crystal, case, theory, remark, transition-state energy (relative to the separated reactants) [eV], activation barrier (from the adsorbed state) [eV], reaction energy (from the separated reactants to the adsorbed products) [eV], reaction energy (from the separated reactants to the separated products) [eV]
a-SiO₂ with a surface OH coverage of 4.1 per nm², "reaction [C2F3O2]* + MoO2Cl2 → Cl* + [C2F3O2]MoO2Cl at a full inhibitor layer of CF3COOH (bound by CF3COOH + OH* → C2O2F3* + H2O; 3.4 per nm²), simulation cell cross-section 1.45 nm²", optB88-vdW//r2SCAN+rVV10, not checked against measurements; one patch of a glass that a learned potential made; the slab has a lower form, 1.17, 1.71, -0.15, 0.75